Simulation summary

Q: What does RPBE//rev-vdW-DF2 give for WO2Cl2* + Al* -> WO2Cl* + AlCl* on W (110) (remark: a pose with a barely broken bond is lower; the barrier may be too low, as DFT didn't follow the whole path)?
A: The energy barrier measured from the isolated adsorbed reactants is 0.12 eV.

Task: estimate the rev-vdW-DF2 result for cyclo[CCHCHCHCHCH]* + O* → cyclo[CCCHCHCHCH]* + OH* on Rh(211) (remark: this method missed its lab check).
Answer: energy barrier measured from the isolated adsorbed reactants 1.25 eV

Q: What does RPBE//rev-vdW-DF2 give for cyclo[C(CHCH)CHCHCHCHCH]* + O* → cyclo[C(CHC)CHCHCHCHCH]* + OH* on Ru(10-11)?
A: The energy barrier measured from the isolated adsorbed reactants is 1.37 eV.

Q: What does r²SCAN+rVV10//rev-vdW-DF2 give for CH3N(C)CHCN(CH)CH3* + O* -> CH3N(C)CHCN(C)CH3* + OH* on Co (0001) (remark: the same calculation in rev-vdW-DF2 missed its lab check)?
A: The energy barrier measured from the isolated adsorbed reactants is 0.98 eV.

Q: What does rev-vdW-DF2 give for the surface reaction between Al(CH3)3* and MoO2Br2* giving Al(CH3)3Br* and MoO2Br* on molybdenum (111) (remark: this method missed its lab check; close to its periodic image, so may depend on the cell's size; a much lower path may exist; only an estimate, as no saddle converged; further bonds break past the saddle)?
A: The energy barrier measured from the isolated adsorbed reactants is 2.49 eV.

Task: estimate the RPBE//rev-vdW-DF2 result for the reaction MoH2Cp2* + H* → MoH2(Cp)* + CpH* on Si-terminated tetragonal MoSi2(112) (remark: the path may rise further; only an estimate, as no saddle converged; further bonds break past the saddle).
Answer: energy barrier measured from the isolated adsorbed reactants 1.96 eV

Task: estimate the r²SCAN+rVV10//rev-vdW-DF2 result for the reaction CuI* + Si* → Cu* + SiI* on Cu(111) (remark: the same calculation in rev-vdW-DF2 missed its lab check; only an estimate, as no saddle converged; the top lies below the separated reactants or products).
Answer: energy barrier measured from the isolated adsorbed reactants 0.30 eV

Task: estimate the RPBE//rev-vdW-DF2 result for Ni(CH2CHCH2)2* + H* -> Ni(CH2CHCH2)* + CH3CHCH2* on Ni (111) (remark: the saddle is only one stage's, and another may be higher; DFT didn't follow the whole path).
Answer: energy barrier measured from the isolated adsorbed reactants 1.10 eV

Task: estimate the optB88-vdW//rev-vdW-DF2 result for the step Al(C2H5)* + H* ⟶ C2H6* + Al* on the mixed Al/Ni-terminated NiAl(110) slab (remark: the same calculation in rev-vdW-DF2 missed its lab check).
Answer: energy barrier measured from the isolated adsorbed reactants 1.73 eV

Task: estimate the RPBE//rev-vdW-DF2 result for the Langmuir–Hinshelwood reaction between TiCl4* and H* giving TiCl3* and HCl* on Si-terminated TiSi(210) (axis convention b < c < a).
Answer: energy barrier measured from the isolated adsorbed reactants 1.35 eV

Task: estimate the rev-vdW-DF2 result for the reaction SiF* + H* → HF* + Si* on Si-terminated NbSi2(10-12) (remark: this method missed its lab check).
Answer: energy barrier measured from the isolated adsorbed reactants 2.25 eV

Q: What does r²SCAN+rVV10//rev-vdW-DF2 give for Al(CH3CH(CH2)CH3)3(ad) + RhCl(CO)2(ad) → Al(CH3CH(CH2)CH3)3Cl(ad) + Rh(CO)2(ad) on RhAl(110) (Al/Rh-terminated) (remark: the same calculation in rev-vdW-DF2 missed its lab check; only an estimate, as no saddle converged)?
A: The energy barrier measured from the isolated adsorbed reactants is 1.39 eV.